Computed values

formula; symmetry; functional; result
FrMn(HSO4)(SO4)·2H2O; P1; r2SCAN+U; "dNN(H–O) 0.97 Å; dNN(S–O) 1.45 Å; dNN(Mn–O) 2.15 Å; dNN(Fr–O) 3.13 Å"
Sc6Ge5; Ibam; r²SCAN; "orbital-resolved DOS at EF for Sc 3d (eV⁻¹ per Sc atom) 0.61; orbital-resolved DOS at EF for Ge 4s (eV⁻¹ per Ge atom) 0.014; orbital-resolved DOS at EF for Ge 4p (eV⁻¹ per Ge atom) 0.31"